Computed values

Task: estimate the RPBE result for orthorhombic In1 Ir1 Zn1 (space group Pmmm, #47).
Answer: adsorption energy of OH by RPBE -0.05 eV, adsorption energy of Cl by RPBE -0.85 eV and adsorption energy of Cl less that of OH by RPBE -0.797 eV

Q: What does RPBE give for orthorhombic Cu1 Ni2 Ti1 (space group Pmmn, #59) (remark: −0.99 eV on another face)?
A: The adsorption energy of OH by RPBE is -0.51 eV.

Q: What does RPBE give for the (101) surface of Cu2SnTe3 (space group Imm2) (remark: relaxed again to a volume 9% larger than its try's)?
A: The adsorption energy of OH by RPBE is 0.32 eV, the adsorption energy of OOH by RPBE is 3.73 eV and the adsorption energy of OH less that of OOH by RPBE is -3.411 eV.

Q: What does RPBE give for the (001) surface of stannite Cu2CdSnS4 (space group I-42m) (remark: relaxed again to a volume 9% larger than its try's)?
A: The adsorption energy of OH by RPBE is 1.47 eV, the adsorption energy of OOH by RPBE is 4.48 eV and the adsorption energy of OH less that of OOH by RPBE is -3.011 eV.